First-principles data

transition-state theory on rev-vdW-DF2//r²SCAN+rVV10 gives the reaction Ru(PhEt)(Et-chd) → Ru(PhEt)* + Et-chd (Ru(PhEt)(Et-chd) = (1-ethyl-1,4-cyclohexadiene)(ethylbenzene)ruthenium) at a full inhibitor layer of acetic acid (bound by AcOH + NH2* → C2H3O2* + NH3; 4.3 per nm²) on amorphous Si3N4, surface groups: 4.3 NH2/nm² + 4.3 NH/nm² (10 Pa gas pressure, 1.16 nm² cell) (remark: not checked against measurements; crowded by its periodic images; from a constrained structure, not a true saddle; its edge-sharing tetrahedra may be unusually reactive; one patch of a glass that a learned potential made; the products lie above the transition state; the slab has a lower form; with estimated vibrations) a log10 of the rate constant of the reaction from the adsorbed state in s⁻¹ (250 °C) of -11.7. rev-vdW-DF2 predicts that an ordered monolayer of the carboxylic acid C11H5F17O2 (R-COOH → RCOO* + ½ H2, R = 1H,1H,2H,2H-perfluorodecyl) on bare Ru(0001) (3.17 molecules per nm², 2 per cell) (remark: this kind of calculation missed its lab check; such changes were mostly too negative) has a change in work function on coating of -0.08 eV.